DFT results

Compound & Space group & Case & measured & Method & Remark & Result \\
\hline
ThOs2B2 & No. 70 & - & - & GGA-PBEsol & - & cell volume per atom 14.9 A^3/atom \\
Ni7Al2Si2 & No. 187 & - & - & vdW-DF & doubtful: it includes the strain energy of another functional's geometry & formation energy per atom -0.39 eV atom⁻¹ \\
HfSn3Se8 & R-3m & - & - & MACE-MPA-0 (machine-learned potential) & - & formation energy per atom -0.58 eV atom⁻¹ \\
Ba2TiPbO6 & No. 38 & uniaxial [100] strain of -3% & - & r2SCAN+rVV10 & - & elastic strain energy 8.196 meV atom⁻¹; axial stress under uniaxial loading (tensile positive) -5.981 GPa \\
L12 HfAl3 & - & - & - & SCAN & - & cell volume per atom 16.6 A^3/atom \\
NbC & No. 225 & in the VC lattice & unstrained NbC (NaCl type, Fm-3m): bulk modulus 311 GPa & PET-OMAD-S (machine-learned potential) & - & bulk elastic modulus 763 GPa \\
ordered Hf0.5Zr0.5O2 & No. 31 & - & - & GGA-PBE & - & cell volume per atom 13.0 A^3/atom \\
rutile TiO2 & - & under biaxial strain of +0.5% in the (001) plane & unstrained TiO2 (rutile, P42/mnm): highest zone-centre phonon 826 cm⁻¹ (single crystal, B2g mode) & DFT-LDA & without LO-TO splitting & highest phonon wavenumber at q = 0 (without LO–TO splitting) 815 cm-1 \\
VCuBr2F & No. 10 & at a pressure of 10 GPa & - & r²SCAN & - & a-axis length 3.891 angstrom; lattice constant b 3.429 angstrom; c-axis lattice parameter 6.844 angstrom; mass per unit volume 5.541 g/cm3; average nearest-neighbor distance 2.265 angstrom; shortest Cu–neighbor distance in the first coordination shell 2.477 angstrom \\
PtNiCu2 & C2/m & at 3 GPa & - & GGA-PBE & - & cell volume per atom 12.5 A^3/atom \\
VMnAl2B2 & No. 38 & under biaxial strain of +2% in the (001) plane & - & r²SCAN & - & density of electronic states g(E) within roughly 0.2 eV on either side of the Fermi level 0.307 states/eV per atom; spin polarization near the Fermi level -29.53 %; max. atomic spin moment m_s 2.040 μ_B \\
InAl2P2Sb & No. 156 & - & - & GGA-PBEsol & - & elastic stiffness coefficient c13 36.42 GPa; elastic stiffness coefficient c33 129.6 GPa; elastic stiffness coefficient c44 28.92 GPa; Poisson's ratio (Hill) 0.282; empirical Vickers hardness estimate 5.107 GPa; v_L (polycrystal) 5.321 km s⁻¹ \\